{"formula": "HfSiO4", "sg": "I41/amd", "case": "F on O's site next to Ti on Hf's site, charge -1, spin 1, about Cs symmetry, nucleus: Si with 4 O at 1.61 to 1.64 Å, 3.61 Å from the atom with the most spin", "xc": "HSE06", "remark": "the isotropic part lacks core polarization", "²⁹Si A-tensor principal component of least magnitude [MHz]": -1.77, "²⁹Si principal hyperfine coupling constant (intermediate in magnitude) [MHz]": -2.16, "largest-magnitude principal value of the ²⁹Si hyperfine tensor [MHz]": -2.89}
{"formula": "Y-doped layered hexagonal ZnO with charge-compensating cation vacancies (Y on 4.17%, vacancies on 2.08% of cation sites), layers held flat", "case": "σ = 0, single SQS configuration, Zn45Y2O48", "xc": "HSE06 on r²SCAN+rVV10 geometries", "remark": "not checked against measurements", "relative energy (wurtzite phase = 0) [meV per formula unit]": 135.8}
{"formula": "amorphous In-Zn oxide (In:Zn = 1:1)", "case": "In atom (bonded to 6 O; 2.59 Å from the defect) at an O vacancy holding two H (charge +2; as one H on metal and a hydroxyl; the missing O was bonded to 2 In and 2 Zn; nearest metals Zn at 1.9 Å, In at 2.1 Å, Zn at 2.6 Å, In at 3.0 Å and In at 3.6 Å)", "xc": "LAK on r²SCAN geometries", "remark": "such values missed their lab check, which had only other elements; a learned potential made the glass", "¹¹⁵In NQCC (C_Q) [MHz]": -216}
{"formula": "H_i near the a-La2O3/a-SiO2 interface", "case": "distance to interface 2 = 1.6 Å, in a-La2O3, local coordination 1 La + 1 O at q = +1, 3 La at q = -1", "xc": "r²SCAN", "remark": "one site in one model; one charge is only metastable; the H stays a proton, with its electrons on the stack's own atoms; the same calculation in HSE06 missed its lab check", "thermodynamic transition level ε(+1/0) relative to the valence band maximum of amorphous La2O3 [eV]": 3.77}
{"formula": "the reaction Al(C2H5)3Cl* → Al(C2H5)2Cl* + C2H5* on Al/Cu-terminated θ-CuAl2(101)", "xc": "r²SCAN+rVV10//rev-vdW-DF2", "remark": "the same calculation in rev-vdW-DF2 missed its lab check; an earlier saddle may be higher; only an estimate, as no saddle converged", "ETS − EIS, with the adsorbed reactant as initial state [eV]": 0.16}
{"formula": "tetragonal pentamolybdenum trisilicide", "sg": "I4/mcm, no. 140", "case": "W5Si3-type phase, under pure shear stress on (010) along [001]", "xc": "GGA-PBEsol", "true stress in shear at 21% strain [GPa]": 16.7, "true stress in shear at 24.5% strain [GPa]": 16.8, "true stress in shear at 28% strain [GPa]": 16.5, "true stress in shear at 31.5% strain [GPa]": 14.0}
{"formula": "α-cristobalite SiO2(101) with 4.9 single silanols per nm²", "case": "band of the O-H stretch of OH bonded to Ru (one mode per cell) at the reacting site after the step O-Ru(C5H5)* + H2O + H2O → O-Ru(OH)* + CpH + H2O (earlier: RuCp2 binds at O-H and loses Cp as CpH), 1.6 nm² cell", "xc": "rev-vdW-DF2", "remark": "the product may have lower forms", "average length of the stretching bonds [Å]": 0.972}
{"formula": "amorphous mixed oxide of indium, gallium and zinc in the atomic proportions 3:2:1", "case": "O atom (bonded to 2 In and 1 Ga; 2.48 Å from the defect) at interstitial H (charge +1; as a hydroxyl; nearest metals Ga at 2.5 Å, In at 2.6 Å, In at 2.8 Å, In at 3.1 Å and In at 3.3 Å)", "xc": "r²SCAN", "remark": "not checked against measurements; a learned potential made the glass; without the cell's charged background, about 0.2 eV higher per unit of positive charge; with the core hole its sign may differ", "ΔEB(O 1s, initial state) with respect to the pristine-film O average [eV]": 0.21, "ΔEB(O 1s, initial state) with respect to the same site in the defect-free cell [eV]": 0.17}
{"formula": "a-Al2O3/a-Si3N4 interface with a nearby nitrogen vacancy", "case": "a-Si3N4 side, 4.1 Å from interface 2, site with 2 Si nearest neighbors", "xc": "HSE06", "remark": "one site in one model; its rebonding leaves an atom further out short of a bond; this method missed its lab check", "effective Hubbard correlation energy U of the defect at charge +1 [eV]": 2.89}
{"formula": "Re_6/C54-TiSi2(001) (bare)", "case": "lowest-energy structure found, unreacted with the surface", "xc": "GGA-PBEsol", "remark": "the same calculation in r2SCAN+rVV10 missed its lab check; rests on an intact structure that is metastable against reacting with the surface; the thin slab distorts; the surface is metastable, as it has a lower form", "formation energy per metal atom (reference: bulk metal) [eV]": 1.50, "average binding energy per atom of the supported cluster, free-atom reference (positive = bound) [eV]": 7.29, "fragmentation energy into adsorbed clusters of 4 and 2 atoms [eV]": 0.48, "fragmentation energy into adsorbed clusters of 3 and 3 atoms [eV]": 2.12}
{"formula": "wet-etch step in which HF in water breaks the In-As bond of the InAs cluster model In(OH)2(H2O)-AsH2", "case": "explicit solvation by 4 extra H2O, etchant conc. 1 M, alternate mechanism to the lowest found, via initial addition of the new ligand to the metal", "xc": "ωB97M-V/SMD//B3LYP-D4", "remark": "this method missed its lab check; the metal has fewer neighbors than in many solids, so may react far more easily than its film; the metal may hold too few waters; ωB97M-V's barriers on metals are below measured ones", "Gibbs energy of activation at 25 °C taken as the largest increase from the reactants or any preceding minimum [kJ/mol]": 100.5}
{"formula": "amorphous Ga-Zn oxide (Ga:Zn = 1:1)", "case": "O atom (bonded to 2 Ga and 1 Zn; 3.41 Å from the defect) at an O vacancy (charge 0; the missing O was bonded to 2 Ga and 1 Zn; nearest metals Ga at 1.6 Å, Zn at 1.7 Å, Ga at 2.8 Å, Zn at 3.0 Å and Ga at 3.2 Å)", "xc": "r²SCAN", "remark": "such values missed their lab check; a learned potential made the glass", "C_Q(¹⁷O) [MHz]": 4.29, "η (EFG)": 0.46}
{"formula": "hexagonal gallium mononitride", "case": "B_Ga–Ga_i center, charge 0, spin 1/2, about Cs symmetry, nucleus: Ga with 3 N at 1.93 to 1.95 Å and 1 B at 2.02 Å, 2.74 Å from the atom with the most spin", "xc": "PBEsol on HSE06 geometries", "nuclear quadrupole coupling constant (NQCC) of gallium-69 [MHz]": 11.3, "integrated spin magnetization in the atom's Voronoi volume [electrons]": 0.126}
{"formula": "the gas-phase protolysis Ni(tmeda)Cl2 + (CH3)2NNH2 → Ni(CH3N(CH3)NH)(tmeda)Cl + HCl", "case": "tmeda: tetramethylethylenediamine", "xc": "collision-limit rate theory on r²SCAN-D4//ωB97X-D3(BJ)", "remark": "the same calculation in ωB97M-V missed its lab check on rates; no saddle was found, and the real rate may be far lower; a ground state's spin is unsure", "log10 of an upper limit on the rate constant (cm³ molecule⁻¹ s⁻¹) at 100 °C in the high-pressure limit": -27.8, "log10 of an upper limit on the rate constant (cm³ molecule⁻¹ s⁻¹) at 200 °C in the high-pressure limit": -24.3, "log10 of an upper limit on the rate constant (cm³ molecule⁻¹ s⁻¹) at 300 °C in the high-pressure limit": -22.0, "log10 of an upper limit on the rate constant (cm³ molecule⁻¹ s⁻¹) at 400 °C in the high-pressure limit": -20.3}
{"formula": "corundum (aluminum(III) oxide)", "case": "Al_i defect, μ_tot(q = -1) = 0 μB, μ_tot(q = -2) = 1 μB, q = -1 in a metastable atomic configuration", "xc": "DD-r²SCAN + one-dimensional multiphonon theory with HSE06 coupling", "remark": "a lower electronic state was found; from an extrapolated curve; other routes probably dominate; such values missed their lab check badly, and real capture can be far faster", "direct MPE electron capture cross section at room temperature (initial charge -1) [cm²]": 9.6e-21}
{"formula": "amorphous mixed oxide of indium, gallium and zinc in the atomic proportions 2:3:1", "case": "O atom (neighbours Ga at 1.92 Å (which has 4 O), Ga at 2.15 Å (5 O), In at 2.17 Å (5 O), In at 2.26 Å (6 O)), defect-free quenched configuration #7", "xc": "r²SCAN ΔSCF", "remark": "not checked against measurements; a learned potential made the glass", "EB(O 1s) − ⟨EB(O 1s, defect-free film)⟩ [eV]": 0.41}
{"formula": "Si(100)-(2×1) fully terminated by H–Si–Si–NH2 dimers, all oriented the same way along the row", "case": "reaction N-H* + Ti(NMe2)4 → N-Ti(NMe2)3* + HNMe2 (first ligand exchange), simulation cell of area 1.18 nm²", "xc": "RPBE//r²SCAN+rVV10", "remark": "not checked against measurements", "binding energy of the reactant to the surface (negative if bound) [eV]": 0.54, "E(separated products) − E(separated reactants) [eV]": 0.25, "ΔE_rxn from separated reactants to products still adsorbed on the surface [eV]": 1.38, "ΔE for desorption of the volatile product [eV]": -1.13}
{"formula": "Pca2₁ ZrO2", "case": "in-plane lattice fixed to the polar phase's (101) plane at +3% biaxial strain, most stable orientation of this phase", "xc": "HSE06 on r²SCAN+rVV10 geometries", "remark": "not checked against measurements", "energy relative to the polar orthorhombic Pca2_1 film [meV per formula unit]": -0.1}
{"formula": "zinc blende gallium monoarsenide", "case": "W_Ga defect, charge +1, spin 1, about Td symmetry, nucleus: As with 4 Ga at 2.45 to 2.46 Å, 4.72 Å from the atom with the most spin, mean of 12 alike", "xc": "PBEsol on HSE06 geometries", "remark": "the isotropic part lacks core polarization; in a test radical the isotropic part was over 25% off the all-electron value", "Fermi contact hyperfine constant of ⁷⁵As [MHz]": 2.40, "⁷⁵As anisotropic hyperfine constant b (A∥ = a + 2b) [MHz]": 0.40}
{"formula": "monoclinic hafnium(IV) oxide", "sg": "P21/c, no. 14", "case": "Nb_Hf–N_i center, charge -1, spin 1/2, about C1 symmetry, nucleus: Nb with 7 O at 2.00 to 2.33 Å and 1 N at 2.10 Å, part of the defect and with the most spin", "xc": "PBEsol on HSE06 geometries", "remark": "not checked against measurements; this charge is never the stable one", "⁹³Nb NQCC [MHz]": 64.1}
{"formula": "homogeneous gas-phase protolytic reaction between GeH4 and CH3CH(CH3)OH producing GeH3OCH(CH3)2 and H2", "xc": "PW6B95-D3(BJ)//ωB97X-D3(BJ)", "ΔrH(298 K) [kJ/mol]": -11.7}
{"formula": "gas-phase adduct of HfF4 with CH3CH2OH preceding protonolysis to Hf(CH3CH2O)F3 and HF", "case": "multiplicity = 1", "xc": "ωB97X-D3(BJ)", "distance between the H and F atoms that become bonded in the reaction [Å]": 2.46, "Mayer bond order of the H–F bond formed in the reaction": 0.00}
{"formula": "bare Ta(110)", "case": "ordered monolayer of the sulfonic acid C4H10O3S (R-SO3H → RSO3* + ½ H2, R = butyl)", "xc": "rev-vdW-DF2", "remark": "this kind of calculation missed its lab check", "optimal packing density among 3.72, 4.35 and 5.21 (lowest energy per molecule) [molecules/nm²]": 3.72}
{"formula": "4H-SiC (P63mc) with Mn on 6.25% of the C sites (3.0×10²¹ cm⁻³)", "case": "periodic array of neutral dopants, site beside 4 Si (hexagonal), at the undoped r2SCAN lattice, site symmetry m, no spin-orbit coupling", "xc": "r²SCAN", "remark": "not checked against measurements; another form is close in energy, and other methods may prefer it", "calculated mean energy of the third-lowest minority-spin impurity band in the gap (above the valence band edge) [eV]": 1.11, "calculated bottom of the third-lowest minority-spin impurity band in the gap (above the valence band edge) [eV]": 0.83, "calculated top of the third-lowest minority-spin impurity band in the gap (above the valence band edge) [eV]": 1.34, "filling of the third-lowest minority-spin impurity band in the gap [%]": 100, "share on Mn of the third-lowest minority-spin impurity band in the gap [%]": 64, "share on Mn's neighbors of the third-lowest minority-spin impurity band in the gap [%]": 16}